## K2AuCuTe2 (C2/m, no. 12)
r²SCAN results
optical transition energy (median): 4.223 eV

## MnAg3 (I4/mmm, no. 139)
MACE-MPA-0 (machine-learned potential) results
remark: not the ground state; without LO-TO splitting
highest phonon wavenumber at q = 0 (without LO–TO splitting): 168 cm⁻¹

## Ni6CuAgGa4 (I4/mmm, no. 139), +1% biaxial strain parallel to (100)
r²SCAN results
DOS near EF (about ±0.4 eV): 0.482 states/eV per atom
strain-induced change in total energy: 2.045 meV atom⁻¹
⟨σ∥⟩ (tension positive): 2.615 GPa

## FeCo2PtN (P4/mmm, no. 123), biaxially strained by +2% in the (001) plane, cell otherwise fixed
SevenNet-0 (machine-learned potential) results
strain-induced change in total energy: 11.32 meV atom⁻¹
⟨σ∥⟩ (tension positive): 7.693 GPa

## YPd5Al4 (P4/mmm, no. 123)
PET-OMat-S (machine-learned potential) results
heat of formation: -0.85 eV per atom

## Zr4WGe3 (I4/mcm, no. 140)
r2SCAN+SOC results
remark: doubtful: it includes the strain energy of another functional's geometry
heat of formation: -0.72 eV per atom

## VMnFeIn (F-43m, no. 216), lattice fixed to that of VMnFeAl
GGA-PBEsol results
mean nearest-neighbor separation: 2.462 angstrom
average distance from the In site to its 8 nearest neighbors: 2.462 angstrom

## Nb11Ru (Immm, no. 71)
SOGGA results
DOS near EF (about ±0.4 eV): 1.077 states/eV per atom